DFT results

Within PET-OMat-S (machine-learned potential), ordered Al0.75In0.25N [Pm-3m] is found to have a lowest optical-branch frequency at the BZ center (negative for an imaginary mode) of 168.1 1/cm.